Computed values

| crystal | symmetry | theory | result | experiment |
|---|---|---|---|---|
| BaSi₂O₂N₂ | Cmc2₁, #36 | hybrid DFT (HSE06) | computed minimum direct band gap 4.48 eV | - |
| MnTiBr₅ | C2/m, #12 | r²SCAN+U+rVV10 | crystal density 4.27 g/cc; energy relative to competing phases 8 meV per atom | - |
| IrS₂ | C2/m, #12 | DFT (r2SCAN) | crystal density 8.35 g/cc; energy relative to competing phases 27 meV per atom; E_coh 4.84 eV/atom; density of states at the Fermi level 0.31 per eV per atom | IrS2 (Pnma): density = 8.43 g/cm³ (300 K), cohesive energy = 4.77 eV per atom |
| BiTeF | R3m | r²SCAN+rVV10 | V/N 26.9 Å³/atom | - |
| B2 KCl | Pm-3m | DFT (r2SCAN) | heat of formation -2.19 eV/atom | KCl (Fm-3m): formation enthalpy = -437 kJ/mol (298 K) |
| Mg₃Ta₆O₁₁ | P3̄m1, #164 | hybrid DFT (HSE06) | computed minimum direct band gap 1.72 eV | - |
| SnGe₄Te₅ | R3m, #160 | PBEsol, Reuss's bound at 300 K | Reuss-averaged bulk modulus at 300 K (PBEsol) 41 GPa | - |
| NaFe₂As₂ | I4/mmm, #139 | DFT (r2SCAN) | crystal density 4.85 g/cc; energy relative to competing phases -11 meV per atom; E_coh 3.53 eV/atom; density of states at the Fermi level 0.15 per eV per atom | - |
| KInPo₂ | I4/mcm, #140 | DFT (PBE) | magnetization M 0.00 μB/atom | - |
| Cs2FeCuH6 | P-3m1 | DFT (r2SCAN) | computed energy gap 0.93 eV | - |
| V₂O₂(CO₃) | C2/c, #15 | the learned potential PET-OMATPES | E(lowest other structure found) − E(crystal) from an ML potential at its own optimized geometries 68 meV per atom | - |
| NbPtIn | F4̄3m, #216 | DFT (r2SCAN) | heat of formation -0.56 eV/atom | - |
| Li₂V₇O₉ | C2/m, #12 | DFT (r2SCAN) | highest magnetic moment on any atom 1.92 Bohr magnetons; volume magnetization μ0M 0.00 T; abs((N_↑ − N_↓)/(N_↑ + N_↓)) at EF 0.0 %; energy of the lowest non-ferromagnetic order relative to the ferromagnetic state -314 meV per magnetic atom | - |
| Ca₃RuAg | Im3̄, #204 | DFT (r2SCAN) | magnetization M 0.00 μB/atom | - |
| Hf2Ti3S2 | P63/mmc | DFT (r2SCAN) | computed energy gap 0.00 eV | - |
| GeTc2O6 | P42/mnm | DFT (r2SCAN) | highest magnetic moment on any atom 1.54 Bohr magnetons; volume magnetization μ0M 0.00 T; energy of the lowest non-ferromagnetic order relative to the ferromagnetic state -217 meV per magnetic atom | - |